Task: estimate the SCAN result for CdZnS2 in P-4m2 (+2.4% biaxial strain in the (001) plane).
Answer: volume 22 Å³/atom

Task: estimate the DFT (LDA) result for rutile-type iridium oxide.
Answer: density of states within about 0.2 eV of the Fermi level 0.474 states/eV per atom

Q: What does LDA (VWN) give for wurtzite beryllium telluride?
A: The hole mass (harmonic mean over directions) is 0.349 m_e.

Task: estimate the TPSS result for D022 tantalum trialuminide.
Answer: density of states within about 0.2 eV of the Fermi level 0.154 states/eV per atom and mean Fermi velocity 3.511 10⁵ m/s

Task: estimate the PET-OMAD-S (machine-learned potential) result for zinc-blende aluminum phosphide in F-43m (at 4.5 GPa).
Answer: volume 19 Å³/atom

Q: What does PBE0@PBE give for rhombohedral ordered Ga0.5Al0.5N in R-3m (on the lattice of InAlN2)?
A: The calculated band gap is 2.9 eV.

Q: What does DFT-PBE give for PdPt3 in Pm-3m?
A: The transverse speed of sound in a polycrystal is 1.879 km/s and the elastic Debye temperature is 252.7 K.

Q: What does DFT (r2SCAN) give for rhombohedral C2SiTi in R3m?
A: The formation energy is -0.2 eV/atom.